Computed values

crystal, system, functional, remark, result
polar orthorhombic (Pca21) Hf0.5Zr0.5O2 with Ti on 6.25% of the cation sites, "stress-free, one quasi-random Hf15Zr15Ti2O64 cell", r2SCAN+rVV10, -, volume/cation 33.21 Å^3; ⟨δ_polar⟩ of the anions from fluorite sites 0.283 Å
"AlN (wurtzite), Ca content 12.5% and Hf content 12.5% of cation sites", "stress-free, one quasi-random Al36Ca6Hf6N48 cell, lowest unconstrained path found for polarization reversal in 48 formula units", r2SCAN+rVV10, -, V/N_cation at the transition state 23.59 Å^3; saddle-point c/a ratio 1.558; theoretical E_g (at the transition state) 2.58 eV
tetragonal (P42/nmc) Hf0.5Zr0.5O2 with Al on 6.25% of the cation sites and compensating vacancies on 1.56% of the O sites, "clamped to the polar phase's (001) plane at -2% biaxial strain, in its own lowest orientation, one quasi-random Hf15Zr15Al2O63 cell", r2SCAN+rVV10, -, volume/cation 32.17 Å^3; mean of the two in-plane normal stresses (positive in tension) -8.4 GPa
P42/nmc tetragonal Hf0.5Zr0.5O2 containing 6.25% silicon on the metal sites, "stress-free, one quasi-random Hf15Zr15Si2O64 cell", r2SCAN+rVV10, "the tetragonal cell is distorted, and is tetragonal only on average", volume/cation 33.15 Å^3
"barium-doped ZrO2 in the polar Pca2_1 phase, Ba on 3.12% of cation sites with compensating V_O on 1.56% of O sites", "(001) film at -1% biaxial strain, one quasi-random Zr31BaO63 cell", r2SCAN+rVV10, -, volume/cation 33.75 Å^3; ⟨δ_polar⟩ of the anions from fluorite sites 0.301 Å; mean of the two in-plane normal stresses (positive in tension) -4.3 GPa
Gd-substituted wurtzite GaN (4.17% cation-site substitution), "stress-free, one quasi-random Ga46Gd2N48 cell, uniform polarization reversal through the layered hexagonal structure", r2SCAN+rVV10, 4f levels left out, V/N_cation at the transition state 22.70 Å^3; saddle-point c/a ratio 1.415; theoretical E_g (at the transition state) 1.80 eV
"magnesium-doped Hf0.5Zr0.5O2 in the polar Pca2_1 phase, Mg on 6.25% of cation sites with compensating V_O on 3.12% of O sites", "(001) film at -2% biaxial strain, one quasi-random Hf15Zr15Mg2O62 cell", r2SCAN+rVV10, -, volume/cation 32.51 Å^3; ⟨δ_polar⟩ of the anions from fluorite sites 0.246 Å; mean of the two in-plane normal stresses (positive in tension) -9.3 GPa
rock-salt Al0.83Sc0.17N doped with 8.33 at.% Ga (cation basis), "stress-free, one quasi-random Al36Sc8Ga4N48 cell", r2SCAN+rVV10, -, volume/cation 17.75 Å^3
rock-salt GaN doped with 16.7 at.% Dy (cation basis), "stress-free, one quasi-random Ga40Dy8N48 cell", r2SCAN+rVV10, -, volume/cation 21.78 Å^3
tetragonal P42/nmc ZrO2 co-doped with Y on 12.5% of cation sites and F on 6.25% of anion sites, "stress-free, one quasi-random Zr28Y4O60F4 cell", r2SCAN+rVV10, -, volume/cation 34.38 Å^3
"layered hexagonal phase of Al0.67Sc0.33N with a gadolinium cation fraction of 12.5%, constrained to stay flat", "stress-free, one quasi-random Al26Sc16Gd6N48 cell", r2SCAN+rVV10, -, volume/cation 23.84 Å^3; c/a ratio 1.266
"gadolinium-doped Hf0.5Zr0.5O2 in the polar Pca2_1 phase, Gd on 6.25% of cation sites with compensating V_O on 1.56% of O sites", "(111) film at 0% biaxial strain, one quasi-random Hf15Zr15Gd2O63 cell, uniform polarization reversal with the polar and spacer layers swapping roles", r2SCAN+rVV10, 4f levels left out, V/N_cation at the transition state 33.87 Å^3; theoretical E_g (at the transition state) 4.07 eV
"magnesium-doped Hf0.5Zr0.5O2 in the polar Pca2_1 phase, Mg on 3.12% of cation sites with compensating V_O on 1.56% of O sites", "(111) film at +3% biaxial strain, one quasi-random Zr16Hf15MgO63 cell, uniform polarization reversal with the polar and spacer layers swapping roles", r2SCAN+rVV10, another path to the same state is lower, V/N_cation at the transition state 36.00 Å^3; theoretical E_g (at the transition state) 4.28 eV
"Al:HfO2 in the antipolar Pbca phase, 6.25 cation% Al, with compensating V_O on 1.56% of O sites", "clamped to the polar phase's (001) plane at -1% biaxial strain, in its own lowest orientation, one quasi-random Hf30Al2O63 cell", r2SCAN+rVV10, -, volume/cation 32.25 Å^3; mean of the two in-plane normal stresses (positive in tension) -2.4 GPa
hexagonal layered GaN with the atomic layers fixed flat, clamped to the wurtzite phase's (0001) plane at +1% biaxial strain, r2SCAN+rVV10, -, volume/cation 22.06 Å^3; c/a ratio 1.542; mean of the two in-plane normal stresses (positive in tension) -13.8 GPa
t-Hf0.5Zr0.5O2 (P42/nmc), "clamped to the polar phase's (001) plane at 0% biaxial strain, in its own lowest orientation, one quasi-random Hf16Zr16O64 cell", r2SCAN+rVV10, -, volume/cation 33.49 Å^3; mean of the two in-plane normal stresses (positive in tension) 0.9 GPa
"indium-doped zinc blende Al0.67Sc0.33N, 4.17 at.% on the cation sublattice", "stress-free, one quasi-random Al30Sc16In2N48 cell", r2SCAN+rVV10, -, volume/cation 23.63 Å^3
wurtzite GaN in which Be replaces 6.25% of the cations and 2.08% of the N sites are left vacant for charge compensation, "stress-free, one quasi-random Ga45Be3N47 cell", r2SCAN+rVV10, -, volume/cation 22.35 Å^3; c/a ratio 1.632; average internal structural parameter u 0.3766
"lithium and indium co-doped ZnO, hexagonal BN-like polymorph with planarity enforced, 8.33% and 8.33% of cation sites respectively", "stress-free, one quasi-random Zn40Li4In4O48 cell", r2SCAN+rVV10, -, volume/cation 22.82 Å^3; c/a ratio 1.301
polar orthorhombic (Pca21) ZrO2 with Y on 6.25% of the cation sites and compensating vacancies on 1.56% of the O sites, "(111) film at -3% biaxial strain, one quasi-random Zr30Y2O63 cell, uniform polarization reversal through the tetragonal structure", r2SCAN+rVV10, -, V/N_cation at the transition state 33.41 Å^3; theoretical E_g (at the transition state) 4.03 eV
Y-substituted wurtzite GaN (41.7% cation-site substitution), "stress-free, one quasi-random Ga28Y20N48 cell, uniform polarization reversal through the layered hexagonal structure", r2SCAN+rVV10, -, V/N_cation at the transition state 27.19 Å^3; saddle-point c/a ratio 1.326; theoretical E_g (at the transition state) 1.59 eV
tetragonal (P42/nmc) Hf0.25Zr0.75O2 with Ba on 6.25% of the cation sites and compensating vacancies on 3.12% of the O sites, "stress-free, one quasi-random Zr23Hf7Ba2O62 cell", r2SCAN+rVV10, "the tetragonal cell is distorted, and is tetragonal only on average", volume/cation 34.22 Å^3
monoclinic (P21/c) ZrO2 with Ti on 6.25% of the cation sites, "clamped to the polar phase's (111) plane at -1% biaxial strain, in its own lowest orientation, one quasi-random Zr30Ti2O64 cell", r2SCAN+rVV10, the monoclinic phase is strongly distorted, volume/cation 34.93 Å^3; mean of the two in-plane normal stresses (positive in tension) -0.1 GPa
"layered hexagonal (held flat) AlN with In on 16.7% of the cation sites, with the dopants filling whole columns along c", "stress-free, Al40In8N48 cell", r2SCAN+rVV10, -, volume/cation 21.12 Å^3; c/a ratio 1.294
"lutetium-doped HfO2 in the polar Pca2_1 phase, Lu on 6.25% of cation sites with compensating V_O on 1.56% of O sites", "stress-free, one quasi-random Hf30Lu2O63 cell, lowest unconstrained path found for polarization reversal in 32 formula units", r2SCAN+rVV10, -, V/N_cation at the transition state 33.11 Å^3; theoretical E_g (at the transition state) 3.82 eV
"AlN (wurtzite), Ca content 16.7% and Ti content 16.7% of cation sites", "stress-free, one quasi-random Al32Ca8Ti8N48 cell", r2SCAN+rVV10, -, volume/cation 23.31 Å^3; c/a ratio 1.569; average internal structural parameter u 0.3878
"GaN (wurtzite), Zn content 4.17% and Hf content 4.17% of cation sites", "stress-free, one quasi-random Ga44Zn2Hf2N48 cell", r2SCAN+rVV10, -, volume/cation 22.95 Å^3; c/a ratio 1.623; average internal structural parameter u 0.3775
"tin-doped ZrO2, antipolar orthorhombic phase (Pbca), dopant concentration 18.8% of cation sites", "stress-free, one quasi-random Zr26Sn6O64 cell", r2SCAN+rVV10, -, volume/cation 33.46 Å^3
monoclinic P21/c HfO2 with 3.12% anion-site N doping and 1.56% of O sites vacant for charge compensation, "clamped to the polar phase's (111) plane at +2% biaxial strain, in its own lowest orientation, Hf32O61N2 cell", r2SCAN+rVV10, -, volume/cation 33.28 Å^3; mean of the two in-plane normal stresses (positive in tension) -3.0 GPa
rock-salt Al0.83Sc0.17N doped with 50 at.% Ga (cation basis), "stress-free, one quasi-random Ga24Al16Sc8N48 cell", r2SCAN+rVV10, -, volume/cation 18.67 Å^3
"Mg-doped, O-deficient tetragonal HfO2 (P42/nmc) with Mg on 3.12% of cation sites and compensating vacancies on 1.56% of O sites", "clamped to the polar phase's (111) plane at -1% biaxial strain, in its own lowest orientation, one quasi-random Hf31MgO63 cell", r2SCAN+rVV10, "the tetragonal cell is distorted, and is tetragonal only on average", volume/cation 32.91 Å^3; mean of the two in-plane normal stresses (positive in tension) -0.7 GPa
zinc blende GaN with Er on 33.3% of the cation sites, "stress-free, one quasi-random Ga32Er16N48 cell", r2SCAN+rVV10, -, volume/cation 26.28 Å^3